DFT results

formula, symmetry, system, method, remark, result
TaAsTe, P4/nmm, -, WC, doubtful: it includes the strain energy of another functional's geometry, formation energy -0.1 eV/atom
CH4N2O, Pnma, -, TASK, -, hole mass (harmonic mean over directions) 2.828 m_e
Y3SiC, Pm-3m, -, DFT (PBEsol), -, volume 21 Å³/atom
SrRuTeO6, P-31m, -, N12, -, energy relative to the P312 order 122.1 meV/atom
Zr4GeCdC2, P-6m2, -, MS-B86bl, -, formation energy -0.8 eV/atom
Rb2AgCl, Cmcm, on the lattice of Cs2AgCl, SevenNet-0 (machine-learned potential), -, bulk modulus 9 GPa
NbMnPd6, P4/mmm, -, DFT (PBEsol), without LO-TO splitting, highest zone-center phonon frequency 218 cm-1
Sc6TeSe, Amm2, +3% biaxial strain in the (001) plane, PET-OMAD-S (machine-learned potential), -, volume 22 Å³/atom
2H delafossite silver aluminate, -, -1.2% biaxial strain in the (11-20) plane, TPSS, -, "median energy of the optical transitions 4.928 eV; energy relative to the unstrained cell 4.566 meV/atom; mean in-plane stress, positive in tension -5.311 GPa"
LaScO2Se, Cmcm, "+3.6% uniaxial strain along [100], other dimensions held", DFT (PBEsol), -, "energy relative to the unstrained cell 11.12 meV/atom; uniaxial stress, positive in tension 5.681 GPa"
HfTa3V4, Cmmm, on the lattice of HfTa3Nb4, MS-PBEl, -, density of states within about 0.2 eV of the Fermi level 1.903 states/eV per atom
Hf2SnS4Te2, P3m1, -, rev-vdW-DF2, -, formation energy -1.1 eV/atom